First-principles data

Compound	Space group	Case	Theory	Remark	Result
CoTeMoO6	-	neutral Co vacancy in a sheet, 36-atom cell	TASK	not the ground state	net magnetic moment of the simulation cell (spin only) 11 μB; largest single-site spin moment (m_max) 3.059 μB
VPt3Te8	P-3m1	Bi substituting for Pt (site 2 of 2), 1 in 9	HSE06+D3(BJ)	-	net magnetic moment of the simulation cell (spin only) 5.604 μB; largest single-site spin moment (m_max) 2.095 μB
Rb4PbBr6	R-3c	Se substituting for Br, 8.33% Se	BEEF-vdW	-	net magnetic moment of the simulation cell (spin only) 0.999 μB; largest single-site spin moment (m_max) 0.320 μB
Hf3ZrS5Te3	Pm, #6	neutral vacant Te site (next to 1 Hf and 2 Zr), simulation box of 24 atoms	LDA	doubtful: the moment doesn't fit the electron count, so bands are partly filled on this k-mesh	net magnetic moment of the simulation cell (spin only) 0.780 μB; largest single-site spin moment (m_max) 0.113 μB
benitoite-type BaSi4O9	-	Li incorporated on the Si sublattice (6-fold site), substituted fraction x = 1/8	r²SCAN+rVV10	-	net magnetic moment of the simulation cell (spin only) 3 μB; largest single-site spin moment (m_max) 0.344 μB
GaAl7P4As4	P1	neutral P vacancy (site 1 of 4), 32-atom cell	r2SCAN	doubtful: the moment doesn't fit the electron count, so bands are partly filled on this k-mesh	net magnetic moment of the simulation cell (spin only) 0.500 μB; largest single-site spin moment (m_max) 0.049 μB
Cs5Nb2S4Br9	Immm	neutral H interstitial, 40-atom cell	PBEsol	-	net magnetic moment of the simulation cell (spin only) 1 μB; largest single-site spin moment (m_max) 0.274 μB
In2Ga2P3As	Amm2, #38	neutral vacant P site (site 2 of 2), simulation box of 32 atoms	B1WC	doubtful	net magnetic moment of the simulation cell (spin only) 0.500 μB; largest single-site spin moment (m_max) 0.067 μB
BaMgCu2	P63/mmc	Mn substituting for Cu, 1 in 16	r2SCAN	doubtful	net magnetic moment of the simulation cell (spin only) 3.547 μB
beta-Ge3N4	P63/m, #176	Rh incorporated on the Ge sublattice, substituted fraction x = 1/18	r2SCAN	-	net magnetic moment of the simulation cell (spin only) 1 μB
La6IrO12	R-3, #148	neutral vacant O site (next to 1 Ir), simulation box of 38 atoms	r2SCAN	-	net magnetic moment of the simulation cell (spin only) 4 μB; largest single-site spin moment (m_max) 1.015 μB
Sn5Ge7Si4	P3m1, #156	In incorporated on the Sn sublattice (next to 4 Ge), substituted fraction x = 1/15	PBEsol+D3	doubtful	net magnetic moment of the simulation cell (spin only) 0.001 μB; largest single-site spin moment (m_max) 0.000 μB
double perovskite Ca2AlTaO6	-	F incorporated on the O sublattice (site 1 of 3), substituted fraction x = 1/24	PBEsol	doubtful: the moment doesn't fit the electron count, so bands are partly filled on this k-mesh	net magnetic moment of the simulation cell (spin only) 0.834 μB; largest single-site spin moment (m_max) 0.143 μB
KCrSeTe	R3m, #160	neutral vacant Se site, simulation box of 28 atoms	r2SCAN	-	net magnetic moment of the simulation cell (spin only) 23 μB; largest single-site spin moment (m_max) 3.549 μB
Zn3Ga2Si3N8	Cmm2, #35	neutral vacant N site (next to 1 Ga and 3 Si), simulation box of 32 atoms	PBEsol	doubtful	net magnetic moment of the simulation cell (spin only) 0.333 μB; largest single-site spin moment (m_max) 0.027 μB
zinc-blende MgSe	-	Cr incorporated on the Mg sublattice, substituted fraction x = 1/27	DD-r²SCANH	-	net magnetic moment of the simulation cell (spin only) 4 μB; largest single-site spin moment (m_max) 3.735 μB